Computed values

According to DFT (PBEsol), Cs2NaRhF6 in Fm-3m (+4.5% biaxial strain in the (001) plane) has an elastic strain energy of 11.78 meV/atom and a mean in-plane stress σ∥ (positive = tensile) of 2.304 GPa.
According to OFR2, trigonal TiSiC2 in P3m1 (uniaxial ε_[0001] = -3%, ε⊥ = 0) has an elastic strain energy of 7.890 meV/atom and a uniaxial normal stress (compression negative) of -6.497 GPa.
At the r²SCAN+D3(BJ) level, Zr2PbGeS6Se2 in Cm (+0.5% biaxial strain in the (100) plane) shows an elastic strain energy of 0.309 meV/atom and a mean in-plane stress σ∥ (positive = tensile) of 0.426 GPa.
At the r2SCAN meta-GGA level, orthorhombic Y2S2Se in Immm (applied [010]–[100] shear of +2.25%) shows an elastic strain energy of 1.259 meV/atom and a shear stress component of 0.650 GPa.
At the PET-MAD-S 1.6 (machine-learned potential) level, CdAl4As4S in R3m (+1.5% biaxial strain in the (0001) plane) shows an elastic strain energy of 4.540 meV/atom and a mean in-plane stress σ∥ (positive = tensile) of 2.040 GPa.
At the PET-MAD-S 1.6 (machine-learned potential) level, alpha-elemental tin (-3% axial strain in the [110] direction) shows an elastic strain energy of 5.588 meV/atom and a uniaxial normal stress (compression negative) of -1.598 GPa.
At the HSE06 hybrid DFT level, Cu3SbS4 in P-43m (+1.2% uniaxial strain along [111]) shows an elastic strain energy of 0.935 meV/atom and a uniaxial normal stress (compression negative) of 1.273 GPa.
According to DFT-LDA, delafossite silver aluminium oxide in R-3m ((0001)-plane biaxial strain: +1%, cell clamped out of plane) has an elastic strain energy of 2.306 meV/atom and a mean in-plane stress σ∥ (positive = tensile) of 4.000 GPa.
According to SevenNet-0 (machine-learned potential), trigonal In3Al2GaSb6 in P31m (+0.75% equibiaxial strain in (0001)) has an elastic strain energy of 0.709 meV/atom and a mean in-plane stress σ∥ (positive = tensile) of 0.464 GPa.
At the r²SCAN+D4 level, Zn2SSe in I-42d (+1% biaxial strain in the (110) plane, other dimensions held) shows an elastic strain energy of 2.229 meV/atom and a mean in-plane stress σ∥ (positive = tensile) of 1.670 GPa.
At the rVV10 level, AlBN2 in Pm (-1% uniaxial strain along [100]) shows an elastic strain energy of 0.698 meV/atom and a uniaxial normal stress (compression negative) of -2.289 GPa.
At the PET-OMat-S (machine-learned potential) level, monoclinic silver plumbite (Ag2PbO2) in C2/c (+2.4% equibiaxial strain in (010)) shows an elastic strain energy of 4.877 meV/atom and a mean in-plane stress σ∥ (positive = tensile) of 1.772 GPa.